Simulation summary

optB88-vdW//rev-vdW-DF2 predicts that the reaction Ru(cymene)(tmm)* → Ru(cyclo[C(C(CH3)2)CHCHC(CH3)CHCH])(tmm)* + H* on Ru(0001) (cymene: p-cymene, tmm: trimethylenemethane) (remark: the same calculation in rev-vdW-DF2 missed its lab check) has a reaction barrier measured from the adsorbed reactant of 0.29 eV and an apparent activation energy relative to the gas-phase reactant of -1.45 eV.

RPBE//rev-vdW-DF2 predicts that cyclo[CCCH(O)CHCHCH](ads) → CHCHCHCCCHO(ads) on Rh(211) has a reaction barrier measured from the adsorbed reactant of 0.77 eV.

RPBE//rev-vdW-DF2 predicts that SiHCl2(ads) → SiHCl(ads) + Cl(ads) on hexagonal MoSi2(10-11) (Si termination) has a reaction barrier measured from the adsorbed reactant of 0.08 eV.

RPBE//rev-vdW-DF2 predicts that the dissociation of adsorbed SiH2Cl into adsorbed SiH2 and Cl on W(110) has a reaction barrier measured from the adsorbed reactant of 0.50 eV.

r2SCAN+rVV10//rev-vdW-DF2 gives the reaction NH* → H* + N* on Al/Sc-terminated Al3Sc(111) (remark: the same calculation in rev-vdW-DF2 missed its lab check) a reaction barrier measured from the adsorbed reactant of 1.87 eV.

optB88-vdW//rev-vdW-DF2 gives the reaction chain-C6* → CCCCC* + C* on Ni/Si-terminated NiSi(111) (chain-C6: a chain of bare carbon atoms) (remark: the same calculation in rev-vdW-DF2 missed its lab check; the surface itself rearranges) a reaction barrier measured from the adsorbed reactant of 1.76 eV.

rev-vdW-DF2 gives *Al(Me-amd)Cl → *Al(Me-amd) + *Cl on CoAl(110) (Al/Co termination) (Me-amd: N,N'-dimethylacetamidinate) (remark: this method missed its lab check) a reaction barrier measured from the adsorbed reactant of 0.15 eV.

RPBE//rev-vdW-DF2 predicts that the reaction cyclo[CH(SiI3)CHCHCHCH]* → (Cp)* + SiI3* on Si-terminated MnP-type RhSi(011) (axes b < a < c) (remark: a reactant or product has no intact minimum) has a reaction barrier measured from the adsorbed reactant of 1.05 eV and an apparent activation energy relative to the gas-phase reactant of 0.99 eV.

rev-vdW-DF2 predicts that PO* dissociation to O* and P* on the Al-terminated θ-CuAl2(001) surface (remark: this method missed its lab check; the surface itself rearranges) has a reaction barrier measured from the adsorbed reactant of 0.46 eV.

RPBE//rev-vdW-DF2 gives the reaction SiBr2Cl2* → SiBrCl2* + Br* on Si-terminated Mo5Si3(110) (remark: DFT didn't follow the whole path; the reactant is unbound in this method, so this means little) a reaction barrier measured from the adsorbed reactant of 0.69 eV.

rev-vdW-DF2 predicts that the reaction cyclo[CCCHCHCH]* → CCHCHCHC* on Si/Ti-terminated C54-TiSi2(131) (axes a < b < c) (remark: this method missed its lab check) has a reaction barrier measured from the adsorbed reactant of 1.59 eV.

RPBE//rev-vdW-DF2 predicts that H2O(a) → OH(a) + H(a) on the Si-terminated (112) face of the tetragonal polymorph of WSi2 has a reaction barrier measured from the adsorbed reactant of 0.47 eV and an apparent activation energy relative to the gas-phase reactant of 0.34 eV.

r2SCAN+rVV10//rev-vdW-DF2 gives the reaction Ti(CH3)(a) → Ti(CH2)(a) + H(a) on Al-terminated γ-TiAl(110) (remark: the same calculation in rev-vdW-DF2 missed its lab check; the energy of spin polarization is rev-vdW-DF2's; the barrier may be too low, as DFT didn't follow the whole path; the slab's lower magnetic state isn't used) a reaction barrier measured from the adsorbed reactant of 0.82 eV.

r2SCAN+rVV10//rev-vdW-DF2 predicts that the reaction RuCl(CO)2* → RuCl(CO)* + CO* on Al-terminated RuAl(100) (remark: the same calculation in rev-vdW-DF2 missed its lab check) has a reaction barrier measured from the adsorbed reactant of 1.69 eV.

RPBE//rev-vdW-DF2 predicts that the reaction IrCp(CO)* → Ir(Cp)* + CO* on Ir(111) has a reaction barrier measured from the adsorbed reactant of 0.04 eV.

optB88-vdW//rev-vdW-DF2 predicts that the decomposition of adsorbed cyclic CH(SiI2)CHCHCHCH to adsorbed cyclopentadienyl and adsorbed SiI2 on the silicon-terminated (011) surface of IrSi (axes ordered b < a < c) (remark: the same calculation in rev-vdW-DF2 missed its lab check) has a reaction barrier measured from the adsorbed reactant of 0.72 eV.